Within r2SCAN+SOC, Li_{Pd} (next to 3 Cd and 6 La) in LaPdCd in P31m (1 in 9) is found to have a DOS near EF (about ±0.4 eV) of 0.709 states/eV per atom.

Cd_{In} in LaNi2In in Pmma (1 in 8) was studied in DFT-PBEsol, where its DOS near EF (about ±0.4 eV) equals 0.671 states/eV per atom.

Within DFT (LDA), WAl5 in P6322 is found to have a DOS near EF (about ±0.4 eV) of 0.187 states/eV per atom.

Au_{Cu} in Ti2FeIr2CuAl2 in P-4m2 (1 in 4) was studied in DFT-PBEsol, where its DOS near EF (about ±0.4 eV) equals 0.528 states/eV per atom, its DOS spin polarization near EF equals 25.79 %, its total spin magnetic moment of the cell equals 1.495 μ_B and its highest spin magnetic moment among all atomic sites equals 0.530 μ_B.

Rh2Cu5 in P-1 was studied in optPBE-vdW, where its DOS near EF (about ±0.4 eV) equals 0.963 states/eV per atom.

Mo_{Pd} in PdNiGe in P4/nmm (25% Mo) was studied in r2SCAN+rVV10, where its DOS near EF (about ±0.4 eV) equals 0.596 states/eV per atom.

Within DFT (r2SCAN), Zr2TiVN4 in R3m is found to have a DOS near EF (about ±0.4 eV) of 0.503 states/eV per atom.

K_{Ba} (site 1 of 2) in Ba3Fe2ZnO9 in P-3m1 (1 in 6) was studied in DFT-PBEsol, where its DOS near EF (about ±0.4 eV) equals 0.370 states/eV per atom, its DOS spin polarization near EF equals -26.53 %, its total spin magnetic moment of the cell equals 13.22 μ_B and its highest spin magnetic moment among all atomic sites equals 2.274 μ_B.

Within DFT (r2SCAN), LaPd2Rh2Hg in Imm2 is found to have a DOS near EF (about ±0.4 eV) of 0.922 states/eV per atom and an excess enthalpy over a mechanical mixture of F-43m LaPd4Hg and F-43m LaRh4Hg of 36.89 meV atom⁻¹.

Si_{Sn} in IrSn in P-3m1 (1 in 18) was studied in DFT-PBEsol, where its DOS near EF (about ±0.4 eV) equals 0.398 states/eV per atom.

Within DFT (r2SCAN), Sc6P2As3Sb in P-1 is found to have a DOS near EF (about ±0.4 eV) of 0.133 states/eV per atom.

Vac_{Ti}^0 (14-fold site) in pentatitanium trisilicide in I4/mcm (32-atom cell) was studied in DFT (r2SCAN), where its DOS near EF (about ±0.4 eV) equals 0.937 states/eV per atom.

Within hybrid DFT (HSE06), Au8Cu4Bi in C2/m is found to have a DOS near EF (about ±0.4 eV) of 0.290 states/eV per atom.

Within r2SCAN+D3(BJ), Y3Rh3In2 in P63/mcm is found to have a DOS near EF (about ±0.4 eV) of 0.610 states/eV per atom.

A neutral Ta-on-Mo antisite in Ta3Mo in P-1 (32-atom cell) was studied in DFT-PBEsol, where its DOS near EF (about ±0.4 eV) equals 1.071 states/eV per atom.

Vac_{Te}^0 in CuGa2Te4 in P-42m (28-atom cell) was studied in DFT-PBEsol, where its DOS near EF (about ±0.4 eV) equals 0.376 states/eV per atom.

P substituting for C in Hf4TiC2N3 in Immm (1 in 6) was studied in DFT (r2SCAN), where its DOS near EF (about ±0.4 eV) equals 0.323 states/eV per atom.

Within r2SCAN+D4, Sr2Zn4InAl3 in C222 is found to have a DOS near EF (about ±0.4 eV) of 0.352 states/eV per atom.

Li_{Pd} in BaPdGa6 in P4/mmm (1 in 4) was studied in r2SCAN+SOC, where its DOS near EF (about ±0.4 eV) equals 0.292 states/eV per atom.

Ti_{Nb}^0 in Hf2NbTi2C5 in R-3m (40-atom cell) was studied in DFT (r2SCAN), where its DOS near EF (about ±0.4 eV) equals 0.191 states/eV per atom.

Vac_{Te}^0 in La6IrTe2 in P31m (27-atom cell) was studied in DFT (r2SCAN), where its DOS near EF (about ±0.4 eV) equals 1.082 states/eV per atom.

Within HSE12s, Mn substituting for Cu (site 1 of 4) in Cu10Sn3 in P63/m (1 in 20) is found to have a DOS near EF (about ±0.4 eV) of 0.163 states/eV per atom, a DOS spin polarization near EF of 1.66 %, a total spin magnetic moment of the cell of 4.589 μ_B and a highest spin magnetic moment among all atomic sites of 4.586 μ_B.

VB2 in P-3m1 was studied in OFR2, where its DOS near EF (about ±0.4 eV) equals 0.393 states/eV per atom.

Within hybrid DFT (HSE06), Ta6V2Pd in Immm is found to have a DOS near EF (about ±0.4 eV) of 0.713 states/eV per atom and an excess enthalpy over a mechanical mixture of I4/mmm Ta8Pd and I4/mmm V8Pd of 8.577 meV atom⁻¹.

ZrAu in P4/mmm was studied in LDA (VWN), where its DOS near EF (about ±0.4 eV) equals 0.993 states/eV per atom.

Within DFT-PBEsol, Ni_{Ir} (site 4 of 5) in MoFe3Ir12 in P4/mmm (8.33% Ni) (remark: not the ground state) is found to have a DOS near EF (about ±0.4 eV) of 1.113 states/eV per atom, a DOS spin polarization near EF of 9.32 %, a total spin magnetic moment of the cell of 9.416 μ_B and a highest spin magnetic moment among all atomic sites of 2.743 μ_B.

Within hybrid DFT (HSE06), Co_{Cu} (next to 4 Cu, 2 Ge and 6 Zn) in Cu6Zn5Ge in P2/m (1 in 12) (remark: doubtful: the cells may differ in a second way, such as a distortion that only some of them made, so their differences needn't come from the stated change) is found to have a DOS near EF (about ±0.4 eV) of 0.222 states/eV per atom.

Within DFT-PBEsol, N substituting for O in ZrTi2PdO in I4/mcm (1 in 6) is found to have a DOS near EF (about ±0.4 eV) of 0.805 states/eV per atom.

Cd_{Mo} in MoAl5 in R-3c (1 in 8) was studied in rev-vdW-DF2, where its DOS near EF (about ±0.4 eV) equals 0.329 states/eV per atom.

Within DFT (LDA), Mo2GaC MAX phase in P63/mmc is found to have a DOS near EF (about ±0.4 eV) of 0.587 states/eV per atom.

La2ScRh4P3 in P-4m2 was studied in hybrid DFT (HSE06), where its DOS near EF (about ±0.4 eV) equals 0.355 states/eV per atom.

Within r2SCAN+SOC, Zn_{In} in Pd3In in Pm-3m (1 in 8) is found to have a DOS near EF (about ±0.4 eV) of 0.732 states/eV per atom.